Simulation summary

Formula; Space group; System; Method; Remark; Result
magnesium oxide (MgO); -; Tc dopant on a Mg site, charge +2, spin 3/2, about Oh symmetry, nucleus: Tc with 6 O at 2.02 Å, part of the defect and with the most spin; HSE06; "transition-metal guests' couplings missed their lab check; the orbital term is left out, and may be large"; "smallest-magnitude principal value of the ⁹⁹Tc hyperfine tensor -340 MHz; intermediate-magnitude principal value of the ⁹⁹Tc hyperfine tensor -340 MHz; ⁹⁹Tc HFC tensor principal component (largest in magnitude) -340 MHz; core-electron part of the hyperfine constant A_iso(⁹⁹Tc) -78.0 MHz"
interstitial Cl near the interface of HfO2/SiO2 on Si(001) (model 2); -; 1.7 Å into the amorphous SiO2 from interface 4, the lower (001) face of Si against SiO2, bonded to 1 Si at charge +1, bonded to 1 Hf + 1 Si at charge -1; HSE06; "one site in one model; its rebonding leaves an atom further out short of a bond; this method missed its lab check"; isotropic Si-29 hyperfine coupling constant of the atom with the largest spin density, charge state 0 -236.7 MHz
a-Si3N4 (NH2 areal density = 4.3 nm⁻², NH areal density = 4.3 nm⁻²); -; etch step (*N)2(*NH)Si(NH2) + HF(g) → (*N)(*NH)SiF(NH2) + *NH (HF breaking the Si-N back bond (to *N), with a neighbouring group of the surface as the proton's relay), four-coordinate Si site, Si-N = 1.71/1.71/1.81/1.85 Å in the initial state, 1.85 Å bond dissociates, 1.16 nm² periodic cell; HSE06-D3(BJ)//r2SCAN+rVV10; "one patch of a glass that a learned potential made; one site of one small amorphous model; the surface is metastable, as it has a lower form"; "computed band gap of the thin slab before the reaction step, including surface states 4.34 eV; position of the slab's highest filled level prior to reaction, with the vacuum level set to zero -5.17 eV; lowest unoccupied level of the slab relative to the vacuum level before reaction -0.83 eV"
gas-phase reaction HfCpH3 → HfCpH2 + H; -; -; a collision-limit estimate on PBE0-D3(BJ); not checked against measurements; "log10 of the upper limit to the high-pressure-limit rate constant (s⁻¹) at 200 °C -18.4; log10 of the upper limit to the high-pressure-limit rate constant (s⁻¹) at 300 °C -12.2; log10 of the upper limit to the high-pressure-limit rate constant (s⁻¹) at 400 °C -7.9"
B out-diffusion at the stepped Ir(211) surface; -; boron at 1.4 atoms/nm², resurfacing from the most favorable site at most 2.15 Å deep to the most favorable surface site; RPBE + harmonic transition-state theory on rescaled rev-vdW-DF2 geometries and vibrations; "not checked against measurements; the saddle leads to a state with a displaced host atom"; "log₁₀ rate constant (s⁻¹) at 200 °C 7.2; log₁₀ rate constant (s⁻¹) at 300 °C 8.2; log₁₀ rate constant (s⁻¹) at 400 °C 8.9"
MoSi2; -; step along [3-31] on the (110) surface, C11b structure, unreconstructed, one layer high; RPBE on rescaled PBEsol geometries; "not checked against measurements; fitted to a few narrow terraces"; A in the step energy per length β(w) = β_0 + A/w² (w = terrace width) 385 meV Å
ZnO (P63mc) with B on 1.39% of the Zn sites (5.9×10²⁰ cm⁻³); -; periodic array of neutral dopants, at the undoped r2SCAN lattice, no spin-orbit coupling; TASK on r2SCAN geometries; not checked against measurements; electron–dopant scattering potential (rms matrix element × cell volume) for states 0.40 Å⁻¹ apart and 0.54 eV from the band edge 84 eV Å³
hydroxylated (101) face of α-cristobalite SiO2 with 4.9 OH nm⁻² present as single silanols; -; band of the Si-O stretch of OH bonded to Mo and Si (one mode per cell) at the reacting site after the step O-MoOCl3* + H → O-MoOCl2* + HCl (earlier: MoOCl4 binds at O-H and loses Cl as HCl), cell covering 1.6 square nanometres; PBEsol; "such values missed their lab check in r2SCAN+rVV10; the product may have lower forms; less sure, as it couples to atoms that were held"; harmonic frequency 820 cm-1
initially bare Co(0001), after adsorbing 19.0 Cl per nm²; -; 0.63 nm² cell; RPBE//r2SCAN+rVV10; "a lower structure may exist; a rebuilt layer, which a real surface needn't reach; its electronic state is in doubt; r2SCAN+rVV10 missed its lab check on level shifts"; "work function 5.81 eV; ΔΦ relative to the unmodified surface 0.98 eV"
cubic tantalum (Ta); Im-3m, #229; random substitution of tantalum by magnesium, concentration of 12.0 per 100 host sites; LDA on PBEsol geometries; -; density of states at the Fermi level 1.1 states/(eV atom)
cleavage of the Sn–O bond by aqueous H2PO4⁻ in the Sn(OH)3-OSn(OH)3 cluster model of SnO2; -; with 3 extra explicit water molecules and 1 M etchant, route where the new group first attaches to the metal; ωB97M-V/SMD//B3LYP-D4; "this method missed its lab check; rough, as its top isn't a saddle; the metal has fewer neighbors than in many solids, so may react far more easily than its film; the metal may hold too few waters; ωB97M-V's barriers on metals are below measured ones; forms with a further bridge, which can be much lower, were left out"; "ΔG‡ component at 25 °C from the electronic energy in vacuum 26.4 kJ/mol; continuum solvation correction ΔΔG_solv to the free-energy barrier at 25 °C 25.9 kJ/mol; zero-point component ΔE_ZPE of the Gibbs activation energy at 25 °C -6.5 kJ/mol; thermal contribution to the activation enthalpy (excluding zero-point energy) at 25 °C 0.5 kJ/mol; -TΔS term in the Gibbs free energy barrier at 25 °C -3.2 kJ/mol"
Si(CH3)(NH2)3 + NH3 → Si(NH2)4 + CH4 TS (protolysis, gas phase); -; singlet pathway; ωB97X-D3(BJ); -; "length of the forming H–C bond 1.60 angstrom; MBO of the forming H–C bond 0.37"
pristine RuO2(110); -; ordered monolayer of the sulfonic acid C8H18O3S (R-SO3H → RSO3* + H*, R = octyl, H* on a surface anion); BEEF-vdW on rev-vdW-DF2 geometries; "this kind of calculation missed its lab check; r2SCAN+rVV10's magnetism here may be an artefact; at one density or more, not every molecule is bonded to the surface; at one density or more, protons moved, so the layer isn't quite the equation's product; at one density or more, without spin, though the layer may be magnetic"; most stable coverage by energy per molecule (among 2.55, 3.4 and 5.1) 2.55 molecules/nm²
VSi2; P6222; randomly placed interstitial O atoms, 5.8 per 100 lattice sites, begun with parallel moments, atoms at rest, averaged over directions; PBEsol + Kubo-Greenwood; "not checked against measurements; the host has few or slow carriers, so it may be off severalfold; the interstitials may not be on their most stable site; another site could change it twofold or more; not fully relaxed"; "residual resistivity ρ_↑ of the spin channel parallel to the initial magnetic moments 400 uOhm cm; residual resistivity ρ_↓ of the spin channel antiparallel to the initial magnetic moments 390 uOhm cm"
Pd₁ on H-passivated diamond(111) (one H per top C atom); -; -; HSE06+D3(BJ)//r2SCAN+rVV10; "the same calculation in r2SCAN+rVV10 missed its lab check on metal adatoms; D3's coefficients switch near this geometry"; atomic adsorption energy with respect to the isolated atom (negative means binding) -0.919 eV
2×2 adatom structure of clean Ge(111); -; "reaction SnCl4(g) → SnCl3* + Cl* (dissociative adsorption; SnCl3 goes to the Ge rest atom and Cl to the Ge adatom) at an adatom and the nearest rest atom (bare Ge and bare Ge), cell cross-section 1.66 nm² parallel to the surface"; r2SCAN+rVV10; -; "R(Sn-Ge) in the transition-state geometry, new bond 2.69 angstrom; R(Cl-Ge) in the transition-state geometry, new bond 3.48 angstrom; TS bond length of the Sn–Cl bond that is cleaved 2.47 angstrom; lower bound on the TS imaginary frequency 30 cm-1"
4H-silicon carbide; -; complex of a B dopant on a C site and a B dopant on a Si site, 4H phase, charge state 0, on the C site coordinated by 4 Si at 1.89 Å and the Si site coordinated by 4 C at 1.89 to 1.90 Å; r²SCAN; -; "q_Bader(C) averaged over 3 atoms 2.2 Å from the defect center -2.59 e; q_Bader(Si) averaged over 3 atoms 2.5 Å from the defect center 2.60 e; Bader charge on a single Si atom at 2.9 Å from the defect centre 2.70 e; Bader charge on a single Si atom at 3.1 Å from the defect centre 2.71 e; q_Bader(Si) averaged over 2 atoms 3.6 Å from the defect center 2.72 e; q_Bader(Si) averaged over 2 atoms 3.8 Å from the defect center 2.70 e"
a-InGaZnO4; -; reaction In-O + HF → In-F + H-O of one molecule with one In-O bond, one representative site: d(In–O) = 2.26 Å, attacked In neighbors 6 O, leaving O neighbors 2 Zn + 2 In, ∠In–O–X = 90°, 99°, 132° from this bond; r2SCAN+rVV10; "a learned potential made the glass; other bonds change too; the molecule falls apart with no barrier"; ΔZPE of reaction (vs. free molecule + bare glass) 0.13 eV
cubic Y2O3; Ia-3; interstitial B; r²SCAN; "the spin is unsure; a lower state may be missing; this charge state isn't settled"; local magnetic moment on the B atom in charge state -2, within its PAW sphere 0.20 μB
AbA/CaC/AbA/BaB-stacked 4-layer WS2; -; anion positions in capital letters, lowest atomic plane first; optB86b-vdW; "not checked against measurements; this method probably binds layers somewhat too strongly"; areal binding energy per interlayer interface 25.16 meV Å⁻²
cubic molybdenum (Mo); Im-3m, #229; decohesion at a (100) layer of rhodium atoms substituting for molybdenum, Γ_Rh = 2.52 nm⁻² (1 per 4 primitive 2D cells), cell charge q = 0, cleaved between atomic planes spaced by 1.58 Å; r²SCAN; "this method missed its lab check; r2SCAN probably overstates the clean faces' magnetism"; "change in relaxed work of separation per Rh atom (bulk-to-surface segregation energy, negative if embrittling) -1.90 eV; change in relaxed work of separation ΔW_sep/W_sep,0 relative to the pure crystal -11.2 %"
a-Zn2SiO4; -; reaction Si-O + NH3 → Si-NH2 + H-O of one molecule with one Si-O bond, for cleavage of one typical Si–O bond of length 1.63 Å, Si center bound to 4 O, departing O bound to 1 Si and 2 Zn, angles at O of 124° and 129° to the bond; rev-vdW-DF2 on r2SCAN+rVV10 geometries; "the same calculation in r2SCAN+rVV10 missed its lab check on reaction energies; a learned potential made the glass; other bonds change too; the search is unsure in glasses with a metal; the attacked bond doesn't fully break; counted from a lower form of the glass"; reaction energy ΔE referenced to the isolated molecule and the bare glass, negative if favorable 1.30 eV
reaction CoCp(CO)2* → CoCp(CO)* + CO* on Si-terminated CoSi2(111) precovered with 2.7 N(CH3)2 per nm²; -; 1.49 nm² of surface per periodic cell; optB88-vdW//rev-vdW-DF2; the same calculation in rev-vdW-DF2 missed its lab check on clean surfaces' barriers; "forward activation barrier from the adsorbed reactant 0.43 eV; E_a,app (from the gas-phase reactant) -0.89 eV; ΔE_TS relative to the clean surface (gas-phase reference for both) -0.45 eV"
the reaction Si3H8* → SiH3SiH2SiH2* + H* on Ni/Si-terminated NiSi(111) precovered with 1.9 acac per nm²; -; 1.54 nm² cell, acac: acetylacetonate; optB88-vdW//rev-vdW-DF2; the same calculation in rev-vdW-DF2 missed its lab check on clean surfaces' barriers; "E_TS − E(separately adsorbed products) 1.43 eV; E_a,app (from the gas-phase reactant) -0.28 eV"
amorphous HfO2 on monolayer WSe2; -; "Hf atom (bonded to 6 O at 1.97 to 2.48 Å; 4.8 Å from the defect's centre; 3.5 Å into the amorphous HfO2 from the interface) at an O vacancy with added H (charge +3; 0.9 Å into the amorphous HfO2 from the interface) in a stack"; r2SCAN ΔSCF on HSE06+D3(BJ) geometries; "atoms' shifts narrowly missed their lab check; one small model of the interface; includes a wider rearrangement of the stack; an unsure alignment; atoms move off their sites; the passivant doesn't stay bonded at the defect; the frozen core made Hf's shifts 21% too large in test molecules"; Hf 4f BE shift vs. the same atom without the defect 0.70 eV
baddeleyite (zirconia); -; Pd dopant on a Zr site, net magnetization 2 μB (q = +2), 1 μB (q = +1), metastable geometry for q = +2; DD-r2SCAN; "the same atoms are lower as another defect; from an extrapolated curve; such values missed their lab check"; "Franck–Condon shift d_FC in charge state +2, from the geometry of charge state +1 1.00 eV; electron–phonon coupling strength (Huang–Rhys factor) in charge state +2, from the geometry of charge state +1 26"
free-standing 2H-WSe2 monolayer containing S_Se next to V_Se in the opposite Se sublayer; -; -; HSE06; -; "stable charge state at midgap Fermi level 0.00 e; most positive stable charge state 0.00 e; q_min (stable charge states) -1 e"
tetragonal zirconium silicate (ZrSiO4); I41/amd, #141; complex of a F dopant on an O site and the O vacancy, charge +1, atom: O with 1 Si at 1.65 Å and 2 Zr at 2.14 to 2.25 Å, 2.4 Å from the defect; PBEsol ΔSCF on r2SCAN geometries; such values missed their lab check; O 1s core-electron binding energy shift (ΔCEBE) relative to the pristine lattice 0.40 eV
a-Hf2Si2O5N2; -; reaction Si-N + H2 → Si-H + H-N of one molecule with one Si-N bond, on average for 3 bonds taken as representative; PBE0-D3(BJ) on r2SCAN+rVV10 geometries; "barely checked against measurements; a learned potential made the glass; probably about 0.2 eV too low, to judge by coupled cluster on molecules; the search is unsure in glasses with a metal; many such bonds gave no path; at some sites the attacked bond doesn't fully break; at some sites a higher saddle may lie on the way"; "energy of the transition state with respect to the separated reactants (free molecule and glass) 2.61 eV; reaction barrier measured from the molecule's most stable state beside the bond 2.52 eV"
amorphous HfO2 with 6.7 F per nm²; -; "C atom (bonded to 3 C and Ru; one of 2 alike) of intact adsorbed Ru(EtCp)2, coverage 0.84 per nm²"; PBEsol ΔSCF on r2SCAN+rVV10 geometries; "its lab check passed, but had no case like this; one small patch, and a learned potential made the glass; the surface is metastable, as it has a lower form"; BE(C 1s) relative to E_vac of the surface prior to adsorption (single-line experimental calibration) 290.32 eV
amorphous Ga-Zn mixed oxide with a molar Ga-to-Zn ratio of 2:1; -; "O atom (bonded to 2 Ga and 1 Zn; 2.87 Å from the defect) at interstitial H (charge -1; as H on metal; nearest metals Zn at 1.7 Å, Zn at 1.7 Å, Ga at 2.5 Å, Ga at 3.1 Å and Ga at 3.3 Å)"; r²SCAN; "not checked against measurements; a learned potential made the glass; usually not the lowest form at this charge; includes a lasting rearrangement of the glass; without the cell's charged background, about 0.2 eV higher per unit of positive charge; with the core hole its sign may differ"; "ΔE_B(O 1s, initial state) with respect to the pristine-film O average 0.19 eV; ΔE_B(O 1s, initial state) with respect to the same site in the defect-free cell 0.16 eV"
amorphous mixed oxide of indium, gallium and zinc in the atomic proportions 3:2:1; -; "Ga atom (bonded to 5 O; 2.56 Å from the defect) at an O vacancy with two H 2.1 and 4.1 Å away (charge +2; as one H on metal and a hydroxyl; the missing O was bonded to 1 In and 2 Ga; the metals nearest to the vacant site are Ga at 2.4 Å, In at 2.5 Å, Ga at 2.6 Å, In at 3.2 Å and In at 3.3 Å)"; r²SCAN; "not checked against measurements; a learned potential made the glass; without the cell's charged background, about 0.2 eV higher per unit of positive charge; with the core hole its sign may differ"; "ΔE_B(Ga 1s, initial state) with respect to the pristine-film Ga average 0.23 eV; ΔE_B(Ga 1s, initial state) with respect to the same site in the defect-free cell 0.03 eV"